crystal & symmetry & case & method & remark & S (900 K, doping 1e+18 cm⁻³) [μV K⁻¹] & S (900 K, doping 1e+19 cm⁻³) [μV K⁻¹] & S (900 K, doping 1e+20 cm⁻³) [μV K⁻¹] & S (900 K, doping 1e+21 cm⁻³) [μV K⁻¹] \\
\hline
Bi2Ca2SSr2 & I4/mmm & holes & r2SCAN + spin-orbit coupling & The undoped crystal's own electrons and holes change the coefficient by 10 μV/K or more up to 10¹⁸ per cm³ at 900 K, and the second set's often at heavier doping and lower temperature too. Those values hang on the gap, and on giving electrons and holes the same relaxation time. r2SCAN usually makes a gap too narrow & 316 & 351 & 182 & 50 \\